Simulation summary

compound; symmetry; system; theory; remark; result
cubic Cu (copper); Fm-3m, cubic; cleavage through a sheet of Cd on Cu sites in the (111) plane, 4.52 Cd per nm² or 1 per 4 primitive cells of the plane, neutral cell, cut between atomic planes 2.06 Å apart, with Cd on the relaxed surface after cleaving; r2SCAN; -; "net Bader charge of cadmium 0.22 e; minimum Cd-Cu distance 2.645 Å; z(Cd) − z(topmost host atom) 0.78 Å"
one Cd adatom on unsupported graphene with a double vacancy whose 4 dangling bonds are each capped by one H; -; where it lands; r2SCAN+rVV10; -; "Cd Bader charge 0.04 e; Hirshfeld spin population of Cd, N↑ − N↓ 0.00 μ_B; total spin magnetic moment 0 μ_B; shortest Cd-H distance 3.21 Å; shortest Cd-C distance 3.43 Å"
interstitial Cd impurity in carbon-doped silicon oxide (SiCOH) with 2 CH3 per 3 Si; -; charge 0, mean over cells; r2SCAN; the glass is a bond-switching model; "Q_Bader(Cd) at the initial minimum of the migration path 0.09 e; total magnetic moment in the initial state of migration 0 μ_B; nearest-neighbor distance of Cd in the initial state of migration 3.10 Å; strain energy of the glass in the initial state of migration 0.02 eV"
Al; Fm-3m; cleavage through a sheet of Cd on Al sites in the (111) plane, 3.63 Cd per nm² or 1 per 4 primitive cells of the plane, neutral cell, cut between atomic planes 2.30 Å apart, with Cd on the relaxed surface after cleaving; r2SCAN; -; "net Bader charge of cadmium -0.35 e; minimum Cd-Al distance 2.875 Å; z(Cd) − z(topmost host atom) 0.56 Å"